Hf2ZrAgN (P4/mmm) was studied in r2SCAN-L, where its formation energy equals -0.75 eV per atom.
Cd2HgZn3Te6 (P3m1) was studied in PBEsol, where its formation energy equals -0.33 eV per atom.
Within PET-OMat-S+D3(BJ) (machine-learned potential), monoclinic InGaS2 (C2/c) is found to have a formation energy of -0.64 eV per atom.
Within r2SCAN+D3(BJ), tetragonal La3YO4Br2I2 (I4mm) is found to have a formation energy of -3.30 eV per atom.
hexagonal In2Sb (P63/mmc) was studied in r2SCAN+SOC, where its formation energy equals 0.01 eV per atom.
Within HSE06+D3(BJ), trigonal HfPt2S5Se (P3m1) is found to have a formation energy of -0.95 eV per atom.
Ag2CdSiSe3Te (Cm) was studied in r2SCAN-L, where its formation energy equals -0.34 eV per atom.
Within r²SCAN, antiperovskite La3AlC is found to have a formation energy of -0.31 eV per atom.
Within MACE-MPA-0 (machine-learned potential), orthorhombic Cd5AuAg2 (Immm) (remark: doubtful: it relaxed to a cell whose proportions differ from the given one's by over 8%) is found to have a formation energy of -0.08 eV per atom.
rhombohedral NaAlS2 (R-3m) was studied in mBEEF, where its formation energy equals -1.34 eV per atom.
Within PBEsol+D3(BJ)-ATM, orthorhombic CdBe3S3Se (Pmm2) is found to have a formation energy of -0.90 eV per atom.
BeZnI3Br (P1) was studied in PBEsol+D3(BJ) (remark: doubtful: it includes the strain energy of another functional's geometry), where its formation energy equals -0.92 eV per atom.
Hf3NbN3 (R3m) was studied in optB86b-vdW (remark: doubtful: it includes the strain energy of another functional's geometry), where its formation energy equals -1.46 eV per atom.
Within PBEsol, orthorhombic Zr2MnTi3Nb3Au3 (Cmm2) is found to have a formation energy of -0.21 eV per atom.
Within r2SCAN+D3(BJ), triclinic HfZrTiTe5S (P1) is found to have a formation energy of -1.07 eV per atom.
Within r2SCAN+D3(BJ), monoclinic ZrSe2Cl2 (C2/m) is found to have a formation energy of -1.58 eV per atom.
cubic Ni3AuIn8 (Pm-3m) was studied in rSCAN (remark: doubtful: it includes the strain energy of another functional's geometry), where its formation energy equals -0.20 eV per atom.
orthorhombic TiNiSi2 (Pmn21) was studied in rSCAN (remark: doubtful: it includes the strain energy of another functional's geometry), where its formation energy equals -0.54 eV per atom.
Within PET-OMat-S (machine-learned potential), hexagonal Mg3RhAl3Si2 (P-62m) is found to have a formation energy of -0.33 eV per atom.
Within SevenNet-0 (machine-learned potential), tetragonal CaAu2P4 (I4/mmm) (remark: doubtful: it relaxed to a cell whose proportions differ from the given one's by over 8%) is found to have a formation energy of -0.33 eV per atom.
VMoSe3Te (P3m1) was studied in rVV10, where its formation energy equals -0.50 eV per atom.
Within LAK, Ba2WAlO6 (Fm-3m) is found to have a formation energy of -2.93 eV per atom.
monoclinic TiNi3Pt (Cm) was studied in r2SCAN+rVV10, where its formation energy equals -0.41 eV per atom.
Within MACE-MPA-0 (machine-learned potential), LiAgHgSiSe3Te (P1) is found to have a formation energy of -0.45 eV per atom.
tetragonal Hg3WN4 (I-42m) was studied in HSE06 (remark: doubtful: it includes the strain energy of another functional's geometry), where its formation energy equals 0.60 eV per atom.
Cu2ZnSiS2Te2 (C2) was studied in PBEsol, where its formation energy equals -0.33 eV per atom.
Within HSE06, rhombohedral LiGaO2 (R-3m) is found to have a formation energy of -1.90 eV per atom.
Within PBEsol, cubic NaBaYWO6 (F-43m) is found to have a formation energy of -2.80 eV per atom.
Within MACE-MPA-0+D3(BJ) (machine-learned potential), Mg2Al3GaO8 (Cm) is found to have a formation energy of -2.92 eV per atom.
Within r²SCAN, orthorhombic Gd3Pd2Rh4In3 (Imm2) is found to have a formation energy of -0.74 eV per atom.
Within AM05, NbNi2Zn3 (P4/mmm) is found to have a formation energy of -0.19 eV per atom.
trigonal BaTa2O6 (P-31m) was studied in SevenNet-l3i5 (machine-learned potential), where its formation energy equals -3.02 eV per atom.